monoclinic Ag$_3$AsS$_2$Te$_2$ in C2, No. 5; DFT-PBEsol (remark: without LO-TO splitting); ω$_{max}$(Γ) 329 cm^-1
trigonal MoTiSSe$_3$ in P3m1, No. 156, -0.8% isotropic strain within the (0001) plane; r²SCAN+D3(BJ) (remark: without LO-TO splitting); ω$_{max}$(Γ) 398 cm^-1
orthorhombic ordered CdS$_{0.25}$Se$_{0.75}$ in Pmn2$_1$, No. 31; PET-OMAD-S (machine-learned potential) (remark: without LO-TO splitting); ω$_{max}$(Γ) 265 cm^-1
tetragonal Zn$_2$NiRu in P4/mmm, No. 123, lattice fixed to that of FeNiZn$_2$; SevenNet-0 (machine-learned potential) (remark: doubtful: it relaxed to a cell whose proportions differ from the given one's by over 8%; without LO-TO splitting); ω$_{max}$(Γ) 236 cm^-1